Calculated properties

HfPdAg intermetallic (I4mm)
functional: r2SCAN
density of states at the Fermi level: 0.35 per eV per atom

yttrium gallium selenide (Y2GaSe) (R-3m)
functional: r2SCAN
density of states at the Fermi level: 0.35 per eV per atom

ErRh4B4 (I41/acd)
functional: r2SCAN
density of states at the Fermi level: 0.52 per eV per atom

Ba4AuI2Cl (P2/m)
functional: r2SCAN+rVV10
density of states at the Fermi level: 0.73 per eV per atom

YbRe2 intermetallic (P6_3/mmc)
functional: r2SCAN
density of states at the Fermi level: 1.16 per eV per atom

MgPdCuGa intermetallic (F-43m)
functional: r2SCAN
density of states at the Fermi level: 0.29 per eV per atom

BaAlSn3 (Cmcm)
functional: r2SCAN
density of states at the Fermi level: 0.34 per eV per atom

Ca6Bi2NS (Fm-3m)
functional: r2SCAN+rVV10
density of states at the Fermi level: 0.34 per eV per atom

Sc6Ni7Zn16 intermetallic (Fm-3m)
functional: r2SCAN
density of states at the Fermi level: 0.57 per eV per atom

MnCu4Au (Cmmm)
functional: r2SCAN
density of states at the Fermi level: 0.34 per eV per atom

CaZn13 intermetallic (Fm-3c)
functional: r2SCAN
density of states at the Fermi level: 0.15 per eV per atom

Au2ZnGa2 intermetallic (P-3m1)
functional: r2SCAN
density of states at the Fermi level: 0.24 per eV per atom

strontium nickel boride (SrNi4B4) (P4_2/n)
functional: r2SCAN
density of states at the Fermi level: 0.39 per eV per atom

RuAuZn (P4/nmm)
functional: r2SCAN
density of states at the Fermi level: 0.44 per eV per atom

barium platinum silver oxide (Ba5PtAg2O) (Cmc2_1)
functional: r2SCAN
density of states at the Fermi level: 0.53 per eV per atom

Cs2PaTe3O12 (R-3m)
functional: r2SCAN
density of states at the Fermi level: 0.082 per eV per atom

La13Al2 (P-1)
functional: r2SCAN
density of states at the Fermi level: 1.11 per eV per atom

SrNiAs (I41md)
functional: r2SCAN
density of states at the Fermi level: 0.59 per eV per atom

Sc6HfZr3 intermetallic (P2_1/m)
functional: r2SCAN
density of states at the Fermi level: 1.12 per eV per atom

chromium gold gallium carbide (Cr4AuGaC2) (P-6m2)
functional: r2SCAN
density of states at the Fermi level: 0.42 per eV per atom

Ti2Si (P63/mmc)
functional: r2SCAN
density of states at the Fermi level: 0.11 per eV per atom

ZnGa5Al (P4/mmm)
functional: r2SCAN
density of states at the Fermi level: 0.35 per eV per atom

gold indium antimonide (Au3InSb) (Cmcm)
functional: r2SCAN
density of states at the Fermi level: 0.28 per eV per atom

Ta2Au intermetallic (P4_2/mnm)
functional: r2SCAN
density of states at the Fermi level: 0.79 per eV per atom

La8CoRhPt2 intermetallic (P2/m)
functional: r2SCAN
density of states at the Fermi level: 0.72 per eV per atom

Mg2Rh5B2Sb (P4/mbm)
functional: r2SCAN
density of states at the Fermi level: 0.36 per eV per atom

calcium manganese platinum silicide (Ca2MnPt3Si4) (P-4m2)
functional: r2SCAN
density of states at the Fermi level: 0.44 per eV per atom

Pt2Ga3 intermetallic (P-3m1)
functional: r2SCAN
density of states at the Fermi level: 0.25 per eV per atom

Zr2Ni4InAl intermetallic (P-3m1)
functional: r2SCAN
density of states at the Fermi level: 0.64 per eV per atom

Co2In2Ga (Immm)
functional: r2SCAN
density of states at the Fermi level: 0.34 per eV per atom

Ag2Ga3 intermetallic (P-3m1)
functional: r2SCAN
density of states at the Fermi level: 0.33 per eV per atom

RuRh3 intermetallic (P4/mmm)
functional: r2SCAN
density of states at the Fermi level: 1.19 per eV per atom